Simulation summary

amorphous AlF3, ligand transfer F* + Al(CH3)3 → CH3* + AlF(CH3)2, which hands CH3 to a top Al atom (originally bonded to 5 F), 1.39 nm² cell / r²SCAN+rVV10 (remark: one site of one small amorphous model) / length of the newly formed C-Al bond in the product 1.92 Å